First-principles data

HSE06 gives Hf_In in fluorite-type AuIn2 (Hf doping level: 6.25%) a density of states N(E) averaged over approximately EF ± 0.4 eV of 0.327 states/eV per atom.

PBEsol predicts that Hf4Co7Ge6 (Im-3m) has a density of states N(E) averaged over approximately EF ± 0.4 eV of 0.514 states/eV per atom.

r²SCAN predicts that V_Ru× in tetragonal Ni1 Ru1 Sc1 Si2 (I-4m2, tetragonal) (25-atom supercell, referenced to the pure elements) has a formation energy of 1.71 eV.

PBEsol predicts that v_O× (4-fold site) in trigonal Cs1 O8 S2 V1 (P-3, trigonal) (36-atom simulation cell) has a net spin magnetization integrated over the cell of 6 μB and a highest spin magnetic moment among all atomic sites of 1.597 μB.

r²SCAN+D3(BJ) gives a (10-10) slab of hexagonal Al1 Cu3 Nb2 (P63/mmc, hexagonal) (8.5 Å thick film) (remark: doubtful: it includes the strain energy of another functional's geometry) a surface energy γ of 2.58 J/m².

PBEsol predicts that orthorhombic Si6 Ti1 V2 (C222, orthorhombic) (remark: without LO-TO splitting) has a highest Γ-point phonon frequency of 426 cm⁻¹.

r²SCAN+rVV10 gives As substituting for O in anatase TiO2 (I41/amd) (1 in 20) a calculated maximum gap around the Fermi energy of 0.937 eV and a calculated electronic gap between occupied and empty levels of 0.937 eV. Measurements on undoped TiO2 (anatase, I41/amd) find a band gap of 3.2 eV (bulk value).

PBEsol gives a thin film exposing the (010) face of Ag1 Fe1 Y3 (≈8-Å-thick layer with the outermost Ag substituted by Zn, indices in the ordered crystal's lattice basis) a calculated band-gap energy of 0.00 eV.

PBEsol gives Ru_Nb in WC-type NbN (P-6m2, hexagonal) (sublattice concentration 1/18) a substitutional energy of 3.72 eV.

HSE06 predicts that N_C× (next to 3 Hf and 3 Ta) in trigonal C2 Hf2 N1 Ta1 (P3m1, trigonal) (54-atom simulation cell) has a density of states N(E) averaged over approximately EF ± 0.4 eV of 0.212 states/eV per atom.

HSE06 gives the (101) surface of CoGe2 (I4/mcm) (7.5 Å film) a density of states N(E) averaged over approximately EF ± 0.2 eV of 0.410 states/eV per atom.

HSE06 predicts that a (11-20) slab of trigonal O6 Pd2 Zr1 (P-31m, trigonal) (5.1 Å thick film) has a conduction band minimum below the vacuum level of 5.78 eV.

HSE06 gives P_Si (next to 3 C) in monoclinic C1 Ge2 Si1 (Pm, monoclinic) (sublattice concentration 1/6) (remark: doubtful: the average over energy may be far from the value at the Fermi level itself, and can even change the other way) a density of states N(E) averaged over approximately EF ± 0.4 eV of 0.071 states/eV per atom.

r²SCAN gives Ga2AlNAs2 (Cm) a cell volume per atom of 18.2 Å^3/atom.

r²SCAN gives a neutral H interstitial in YInAl2N4 (I-4) (40-atom cell, from the pure elements) a formation energy of 1.50 eV.

BEEF-vdW predicts that trigonal Al1 S3 Si1 (P-31m, trigonal) has a directional harmonic mean hole mass ⟨1/mh*⟩⁻¹ of 0.531 m0.